Simulation summary

Within HSE06@PBE, a two-dimensional crystal of GaTe (2L, parallel, top-layer Te over bottom-layer Ga) (remark: doubtful) is found to have an IP of 5.13 eV.
A two-dimensional crystal of HfSe₂ was studied in DFT (PBE), where its IP equals 5.51 eV.